{"formula": "MnO6SnV", "sg": "Pbcn, #60", "xc": "r²SCAN+U+rVV10", "formation energy [eV/atom]": -2.11}
{"formula": "MgN2Ta", "sg": "Cmcm, #63", "case": "temperature: 1600", "xc": "PET-MAD", "difference between the largest and the smallest expansion along the cell's axes, from 300 K to 1600 K, in dynamics under a universal potential [10⁻⁶/K]": 1.9}
{"formula": "Al2MnRh", "sg": "I4/mmm, #139", "xc": "PBEsol", "volume [Å³/atom]": 13.1}
{"formula": "Mg2VRh5B2", "sg": "P4/mbm", "xc": "r2SCAN", "bulk modulus [GPa]": 207}
{"formula": "RhTe4Zr", "sg": "P2/c, #13", "xc": "r²SCAN+rVV10", "magnetic moment [μB/atom]": 0.00}
{"formula": "Ag2Hg2P4Sr3", "sg": "P-3m1, #164", "xc": "r²SCAN+rVV10", "shear modulus [GPa]": 33, "Young's modulus [GPa]": 84}
{"formula": "BrF", "sg": "Cmc21, #36", "xc": "r²SCAN+rVV10", "bulk modulus [GPa]": 11}
{"formula": "Nd2O6TiV", "sg": "C2/m, #12", "xc": "r2SCAN", "density [g/cm³]": 6.71, "energy above competing phases [meV/atom]": 22}
{"formula": "Mo4CP2", "sg": "Pbam", "xc": "r2SCAN", "formation energy [eV/atom]": -0.36}
{"formula": "LaFeGa4Ge2", "sg": "P4/mmm", "xc": "r2SCAN", "magnetic moment [μB/atom]": 0.00}
{"formula": "BRe3Si2Zr3(20-21) surface", "sg": "P-62m, #189", "xc": "r2SCAN", "surface energy [J/m2]": 2.67}
{"formula": "NiSb2Te5", "sg": "I4/mmm, #139", "xc": "r²SCAN+rVV10", "magnetic moment [μB/atom]": 0.00}